r2SCAN+U run on NiO3Pd in C2/c, No. 15 finished: splitting between the top valence band and the next same-spin band = 0.08 eV
r2SCAN+rVV10 run on Ba2MnSe3 in Cmcm, No. 63 finished: splitting between the top valence band and the next same-spin band = 0.00 eV
DFT-r2SCAN run on Ba2PrRuO6 in Fm-3m finished: splitting between the top valence band and the next same-spin band = 0.24 eV
r2SCAN+U+rVV10 run on Cs2MnBr5 in P4/mmm finished: splitting between the top valence band and the next same-spin band = 0.07 eV
DFT-r2SCAN run on GdReH9 in P63/mmc finished: splitting between the top valence band and the next same-spin band = 0.00 eV
r2SCAN+U run on FrMnMo2O8 in C2/m finished: splitting between the top valence band and the next same-spin band = 0.94 eV
r2SCAN+U+rVV10 run on CrCsI3 in Pbcn, No. 60 finished: splitting between the top valence band and the next same-spin band = 0.00 eV
r2SCAN+rVV10 run on C4H16Br3CeO4 in P-1, No. 2 finished: splitting between the top valence band and the next same-spin band = 0.00 eV, E_VBM − E_VBM(opposite spin) = 2.03 eV
r2SCAN+U run on Li2Mn2NiO6 in Cmce, No. 64 finished: splitting between the top valence band and the next same-spin band = 0.35 eV
r2SCAN+U run on K2CeInBr8 in P2/m finished: splitting between the top valence band and the next same-spin band = 1.00 eV, E_VBM − E_VBM(opposite spin) = 1.01 eV
r2SCAN+rVV10 run on BiF8Ir in P2_1/m, No. 11 finished: splitting between the top valence band and the next same-spin band = 0.43 eV
r2SCAN+U run on MoO4Sm in C2/c, No. 15 finished: splitting between the top valence band and the next same-spin band = 0.08 eV
r2SCAN+rVV10 run on vacancy-ordered double perovskite Br6Cs2Ru finished: splitting between the top valence band and the next same-spin band = 0.50 eV
r2SCAN+rVV10 run on AuSe2O5 in C2/c finished: splitting between the top valence band and the next same-spin band = 0.02 eV
r2SCAN+rVV10 run on Np2O3Cl4 in P-1 finished: splitting between the top valence band and the next same-spin band = 0.00 eV
DFT-r2SCAN run on CaCoOS in P6_3mc, No. 186 finished: splitting between the top valence band and the next same-spin band = 0.00 eV